DFT results

decomposition of adsorbed SiH2Br2 to adsorbed SiH2Br and adsorbed Br on silicon-terminated HfSi(210) (indexed with b < c < a) by rev-vdW-DF2 (remark: not checked against measurements) -> reaction energy for separately adsorbed reactants and products -0.49 eV
the reaction CH3OH* → CH2OH* + H* on Si/Ti-terminated C54-TiSi2(131) (axes a < b < c) by RPBE//rev-vdW-DF2 (remark: not checked against measurements) -> reaction energy for separately adsorbed reactants and products 0.59 eV
Ge(111), with one H on each top Ge atom, etch step (*Ge)GeH2Cl → *GeCl + GeH2(g) (GeH2 leaving), 1.25 nm² cell by rev-vdW-DF2//r2SCAN+rVV10 (remark: r2SCAN+rVV10 missed its lab check on desorption) -> ΔEr (final state: separated products) 2.04 eV
O3* → O2* + O* on Ir(111) already carrying 7.8 × 10¹⁴ CO/cm², slab area 1.03 × 10⁻¹⁴ cm² per cell by RPBE//rev-vdW-DF2 (remark: not checked against measurements; the layer rearranges into a higher form than its reference, and a lower one may exist; an adsorbed state may be short-lived; it may split as it lands) -> reaction energy for separately adsorbed reactants and products -1.90 eV